{"formula": "antipolar orthorhombic (Pbca) HfO2 with Ce on 6.25% of the cation sites", "case": "clamped to the polar phase's (111) plane at -1% biaxial strain, in its own lowest orientation, one quasi-random Hf30Ce2O64 cell", "xc": "r2SCAN+rVV10", "average AIM (Bader) charge of Ce [e]": 2.41, "average AIM (Bader) charge of Hf [e]": 2.73, "average AIM (Bader) charge of O [e]": -1.35}